Calculated properties

* indium(III) phosphide (InP), Si on the In site (Si<sub>In</sub>), charge +1, Td symmetry, local vibrational mode: the highest of 2 found about its light atoms, 3-fold degenerate: PBEsol at r2SCAN's lattice (remark: further local modes may be missing) harmonic mode frequency ω (64-site supercell, Brillouin zone sampled at one point) 404 cm-1
* hydroxylated m-HfO<sub>2</sub>(-111) (2.3 terminal OH and 2.3 μ-OH per nm²), band of the antisymmetric Hf-O stretch of O bonded to two Hf and Mo (one mode per cell) at the reacting site before the step O-MoF5* + H2O → O-MoF4(OH)* + HF (earlier: MoF6 binds at O-H and loses F as HF), 1.3 nm² supercell: r2SCAN+rVV10 (remark: such values missed their lab check in r2SCAN+rVV10; other bonds also changed, which the equation doesn't show) harmonic wavenumber 613 cm-1, harmonic freq. (deuterated, H → D) 607 cm-1
* OH-terminated α-cristobalite SiO<sub>2</sub>(101) with 4.9 single Si-OH groups per nm², band of the bend of CH bonded to two C and Hf (the 4th highest in wavenumber of 5 such; 2 modes per cell) at the reacting site before the step O-Hf(C5H5)(OH)2* + H2O → O-Hf(OH)3* + CpH (earlier: HfCp(NMe2)3 binds at O-H and loses NMe2 as HNMe2, then H2O replaces the grafted group's NMe2 with OH, releasing HNMe2 (twice)), 1.6 nm² supercell: DFT-PBEsol (remark: such values missed their lab check in r2SCAN+rVV10) intensity-weighted average harmonic wavenumber 883 cm-1
* wurtzite GaN (space group P63mc), B on Ga's site next to Li on Ga's site, charge -2, C1 symmetry, local vibrational mode: the 2nd highest of 8 found about its light atoms: RPBE at r2SCAN's lattice (remark: further local modes may be missing; may lie within the host's longitudinal optical band) harmonic wavenumber 757 cm-1
* bare Ir(111), band of the bend of SiH bonded to three Ir (the lower in wavenumber of 2 such; one mode per cell) at the reacting site after the step SiH2Cl* → SiH2* + Cl* (earlier: SiH2Cl2 dissociates at its bond to Cl), 1.0 nm² cell: r2SCAN+rVV10 (remark: such values missed their lab check in r2SCAN+rVV10; one H had left the Si atom beforehand, which the equation doesn't show; the product may have lower forms) harmonic wavenumber 527 cm-1, harmonic freq. (deuterated, H → D) 383 cm-1
* 4H-silicon carbide, N on the C site adjacent to P on the Si site (N<sub>C</sub>–P<sub>Si</sub>), 4H polytype, charge 0, Cs symmetry, local vibrational mode: the 3rd highest of 3, mostly of atoms other than the defect's P and N, in a phonon gap: RPBE at r2SCAN's lattice (remark: its lab check passed, but had no case like this) harmonic wavenumber 673 cm-1
* bare Ru(0001), band of the rock of CH3 bonded to O (2 modes per cell) at the reacting site before the step OMe* → O* + CH3* (earlier: OMe is adsorbed alone), 1.0 nm² cell: rev-vdW-DF2 (remark: such values missed their lab check in r2SCAN+rVV10) intensity-weighted average harmonic wavenumber 1118 cm-1
* bare Mo(110), band of the C-H stretch of CH bonded to two C and N (2 modes per cell) at the reacting site after the step SiH3(NiPr2) → SiH3* + NiPr2*, 1.1 nm² cell: r2SCAN+rVV10 (remark: such values missed their lab check in r2SCAN+rVV10; the product may have lower forms) intensity-weighted average harmonic wavenumber 2677 cm-1, harmonic freq. (deuterated, H → D) 1960 cm-1
* aluminum nitride (AlN), C on the N site adjacent to a N vacancy (C<sub>N</sub>–V<sub>N</sub>), charge +2, Cs symmetry, local vibrational mode: the only one: HSE06 at r2SCAN's lattice (remark: may lie within the host's longitudinal optical band) harmonic wavenumber 928 cm-1
* amorphous InGaZnO<sub>4</sub> surface with 6.9 OH groups per nm², band of the bend of OH bonded to Ga (the lower in wavenumber of 2 such; one mode per cell), 1.2 nm² supercell: rev-vdW-DF2 (remark: such values missed their lab check in r2SCAN+rVV10; one small patch, and a learned potential made the glass) harmonic wavenumber 823 cm-1
* β-Si<sub>3</sub>N<sub>4</sub>(0001) with 6.0 NH<sub>2</sub>/nm² and 6.0 NH/nm², band of the N-C stretch of CH2 bonded to C and N (mixed with the C-C stretch of CH3 bonded to C; rock of CH3 bonded to C; the lower in wavenumber of 2 such; one mode per cell) at the reacting site after the step N-H* + Hf(NEtMe)4 → N-Hf(NEtMe)3* + HNEtMe, 1.5 nm² supercell: r2SCAN+rVV10 (remark: such values missed their lab check in r2SCAN+rVV10; the product may have lower forms) harmonic wavenumber 889 cm-1, harmonic freq. (deuterated, H → D) 727 cm-1
* cubic calcium fluoride, F vacancy adjacent to H at an interstitial site (V<sub>F</sub>–H<sub>i</sub>), charge 0, Td symmetry, local vibrational mode: the only one, 3-fold degenerate: HSE06 at r2SCAN's lattice (remark: the H fills the vacancy) harmonic wavenumber 958 cm-1
* hydroxylated α-Al<sub>2</sub>O<sub>3</sub>(0001) surface with 15.3 bridging OH groups per nm², band of the Al-O stretch of OH bonded to two Al and Hf (the higher in wavenumber of 2 such; one mode per cell) at the reacting site before the step O-H* + (O)2HfCl2* → (O)3HfCl* + HCl (earlier: HfCl4 binds at O-H and loses Cl as HCl, then the grafted group loses Cl as HCl to another O-H), 1.4 nm² supercell: rev-vdW-DF2 (remark: such values missed their lab check in r2SCAN+rVV10; less sure, as it couples to atoms that were held) harmonic wavenumber 671 cm-1
* clean Si(001)-2×1, gain peak (mostly the scissor of BH2 bonded to C and Si) in the infrared difference spectrum (after less before, reacting groups only, field normal to the surface, 20 cm-1 line width) of the step BH3(g) → BH2* + H* (at the two atoms of one dimer (bare Si and bare C)), 2.4 nm² cell: r2SCAN+rVV10 (remark: the product may have lower forms) harmonic wavenumber 1211 cm-1
* clean Ge(001)-2×1, band of the bend of SiH bonded to two Cl and Ge (the higher in wavenumber of 2 such; one mode per cell) at the reacting site after the step SiH2Cl2(g) → SiHCl2* + H* (at the two atoms of one dimer (bare Ge and bare Ge)), 2.6 nm² cell: r2SCAN+rVV10 (remark: the product may have lower forms) harmonic wavenumber 779 cm-1
* gallium(III) arsenide (GaAs), Be on the Ga site adjacent to O on the As site (Be<sub>Ga</sub>–O<sub>As</sub>), charge 0, C3v symmetry, local vibrational mode: the 2nd highest of 3, 2-fold degenerate: HSE06 at r2SCAN's lattice harmonic mode frequency ω (64-site supercell, Brillouin zone sampled at one point) 401 cm-1